Computed values

| Formula | Symmetry | System | Theory | Remark | Result | measured |
|---|---|---|---|---|---|---|
| FeSb2 | - | (010) film, about 10 Å thick, with P for the outermost Sb | DFT-PBE | - | mean distance to the nearest neighbour 2.362 Å; height between the outermost atoms 7.074 Å; distance from a replaced site to the nearest atom of the rest of the film 2.126 Å | - |
| SnGeS4 | - | neutral V_{Sn} defect in a sheet, 24-atom supercell | DFT-PBE | - | ionization potential 5.84 eV | - |
| WCrN2 | I4mm | - | DFT-PBE | - | formation energy -0.02 eV per atom | - |
| Pd3Cs2Se4 | Fmmm | - | DFT-PBE | - | formation energy -0.76 eV per atom | - |
| Al4P2AsSb(11-20) slab | R3m | 4.0 Å thick film | r2SCAN+rVV10 | - | electron affinity 3.65 eV | - |
| anti-CdI2-type Ti2O | P-3m1 | - | DFT (r2SCAN) | - | density of states within about 0.2 eV of the Fermi level 0.323 states/eV per atom; mean Fermi velocity 4.230 10⁵ m/s | - |
| AlBNP | P-6m2 | Ti_{Al} defect, (0001) biaxial strain ε∥ = +1.5% (ordered-cell indexing), 8.33% Ti | DFT (LDA) | - | calculated widest gap near the Fermi level 0.583 eV; calculated gap between filled and empty levels 0.000 eV | - |
| Sn2SeS3 | R-3m | As substituting for S, 1 in 12 | optB88-vdW | - | net spin moment of the cell 0.952 μB; largest spin moment on one atom 0.395 μB | - |
| ZnCdMgS3 | Cmc21 | - | PBE+D3(BJ) | - | calculated band gap 2.14 eV | - |
| beta-cobalt metal(111) slab | - | 4.0 Å thick film | DFT-PBE | doubtful: it includes the strain energy of another functional's geometry | surface energy 2.05 J/m² | Co (Fm-3m): mean surface energy = 2.282 J/m² (high temperature, near melting point) |
| In6P5As | C222 | - | DFT (r2SCAN) | - | lattice constant a 5.943 Å; lattice constant b 17.80 Å; lattice constant c 5.943 Å | - |
| InScN2 | R-3m | Pb_{In} defect, -2% equibiaxial strain in (0001) ∥ cubic {111}, replacing 1 in every 7 | r2SCAN+rVV10 | - | net spin moment of the cell 0.968 μB; largest spin moment on one atom 0.199 μB | - |